DFT results

La3Sb2Te (P-3m1) | r2SCAN | calculated bandgap energy 0.00 eV
Fe2As2N3Br3 (P1), on the lattice of Fe2P2N3Br3 | GW (G0W0 from r²SCAN) | calculated bandgap energy 1.63 eV
CdLaPS (R-3m), on the lattice of LaZnPS | PBEsol | calculated bandgap energy 0.98 eV
Ca7As3O2 (I4/mmm) | r2SCAN | calculated bandgap energy 0.00 eV
Co2RhTi (P4/mmm) | AM05 | calculated bandgap energy 0.00 eV
Nb4W5 (I4/mmm) | PBEsol+DMFT | calculated bandgap energy 0.00 eV
CoPtFeMn (Imm2), -2.4% uniaxial strain along [100] | HSE12s (remark: doubtful: it relaxed to a cell whose proportions differ from the given one's by over 8%) | calculated bandgap energy 0.00 eV
RhBaO6I (P312) | PBEsol+DMFT | calculated bandgap energy 2.58 eV
Zn6IrCdBa (P3m1) | HSE06 | calculated bandgap energy 0.00 eV
Sn3Ag6In2Sr4Ge5 (Fmm2) | r2SCAN | calculated bandgap energy 0.00 eV
NiBe2BaB2O6F2 (P-3) | DD-r²SCANH | calculated bandgap energy 8.53 eV
AlIrBa2 (R3m) | HISS | calculated bandgap energy 0.00 eV
Sr2NiAuAl4 (Amm2) | HSE06 | calculated bandgap energy 0.00 eV
InFe2Ti (P4/mmm) | WC (remark: doubtful) | calculated bandgap energy 0.00 eV
Ruddlesden–Popper Hf2Ba3S7 (I4/mmm), +2.4% shear strain between [110] and [001] | HSE06 | calculated bandgap energy 1.47 eV
Al5NbTi6 (Cmmm), +2.4% biaxial strain in the (010) plane, other dimensions held | HSE06 | calculated bandgap energy 0.00 eV
ZrHf2S4Se2 (P-3m1) | revPBE0 | calculated bandgap energy 1.41 eV
PaRbF6 (Cmme), at 7.5 GPa | PBE0 | calculated bandgap energy 7.13 eV
Co4WTi5 (P4/mmm) | BLYP | calculated bandgap energy 0.00 eV
La2LiO3H (Immm), +4.5% shear strain between [100] and [010] | HSE06 | calculated bandgap energy 3.17 eV
TiCoCu (I4mm), +1.6% biaxial strain in the (001) plane | r2SCAN | calculated bandgap energy 0.00 eV
CdHgTiSe4 (I-4) | SCAN | calculated bandgap energy 1.04 eV
InSe2 (P1) | WC | calculated bandgap energy 0.42 eV
Sb2RuFeO6 (P4/mmm) | mBEEF | calculated bandgap energy 0.00 eV
K2AgMnBr6 (C2/m), spins alternating (001) planes | HSE06 | calculated bandgap energy 0.57 eV
Ti2Pb3O5F4 (I4/mmm), at 4 GPa | HSE06 | calculated bandgap energy 3.12 eV
Ag4Al3GaTe8 (Cm) | AM05 | calculated bandgap energy 0.00 eV
Ga2NbV2 (P4/mbm), -2.4% uniaxial strain along [110] | HSE12+SOC | calculated bandgap energy 0.00 eV
MoWNbSe6 (Cm), at 2 GPa | HSE06+D3(BJ) | calculated bandgap energy 0.00 eV
PuRhAl (P-62m) | HSE06 (remark: not the ground state; doubtful: it relaxed to a cell whose proportions differ from the given one's by over 8%) | calculated bandgap energy 0.00 eV
CClN (I4mm), at 1.5 GPa | HSE06+D3 | calculated bandgap energy 6.63 eV
alpha-BiF3 | GW (G0W0 from PBE) | calculated bandgap energy 5.68 eV